ZrHfSi2 [Pm] by GGA-PBEsol -> calculated Eg 0.00 eV
cubic Na3SbS4, uniaxially strained by +1% along [111] by GW (G₀W₀@PBE) -> calculated Eg 3.37 eV
SnO2 [I-42d] by r²SCAN -> calculated Eg 2.94 eV; vs experiment: SnO2 (tetragonal, P42/mnm): band gap = 3.6 eV
Al4PAs3 [P-43m], uniaxially strained by +2% along [001] by HSE06@PBE -> calculated Eg 1.92 eV
MgO, ultrathin sheet by GGA-PBE -> calculated Eg 3.56 eV
Ga4SeS3 [Pm] by GGA-PBEsol -> calculated Eg 1.68 eV
calcite-type AlBO3 by mBJ -> calculated Eg 7.92 eV
corundum-type Mg4Ta2O9 [P-3c1], +3% (11-20) biaxial strain by GGA-PBE -> calculated Eg 4.28 eV
BaAl2HfO6 [R32] by RPBE+U -> calculated Eg 3.17 eV
NaScMn2O6 [I-42m] by GGA-PBE (remark: not the ground state; doubtful: the gap is so narrow that the bands may be crossed or inverted) -> calculated Eg 0.06 eV
Cu2PbP2Cl2 [Fmm2] by HSE -> calculated Eg 0.00 eV
Mg5Se2Te3 [C2/m], +3.38% shear strain between [100] and [010] by PBE0 -> calculated Eg 2.09 eV
RbScTi2O6 [I-42m], at 10 GPa by AM05 -> calculated Eg 2.06 eV
PtAl3 [R-3m] by LDA (VWN) -> calculated Eg 0.00 eV
PtCu4 [Immm], +1.6% (001) biaxial strain by WC -> calculated Eg 0.00 eV
Si5C3Ge2 [I-4m2], uniaxially strained by +2.4% along [001] by GGA-PBE -> calculated Eg 0.00 eV
TaWCN [Pmm2] by GGA-PBEsol -> calculated Eg 0.00 eV
CrNbCN [R3m] by LDA (VWN) -> calculated Eg 0.00 eV
pyrochlore-type In2Si2O7, at 6 GPa by HSE03 -> calculated Eg 3.62 eV
InBAsSb [Pmm2] by HSE -> calculated Eg 0.00 eV
Cd2TiO4 [Pbam], in the Cd2SnO4 lattice by HSE -> calculated Eg 2.85 eV
Li2Be2CTe [P4mm], at 5 GPa by GGA-PBE -> calculated Eg 0.00 eV
Ti2NbN3 [I4/mmm], +2.25% biaxial strain in the (001) plane, other dimensions held by LAK -> calculated Eg 0.00 eV
Cr2AlTaSe6 [R3] by rSCAN -> calculated Eg 0.00 eV